RPBE//r2SCAN+rVV10 gives the ligand transfer F* + GaCl3 → Cl* + GaFCl2, which hands Cl to a top Zn atom (originally bonded to 5 F) on ZnF₂(110) facet (1.65 nm² cell) (remark: r2SCAN+rVV10 missed its lab check on barriers; no saddle was found) an intrinsic barrier from the adsorbed state of 0.55 eV.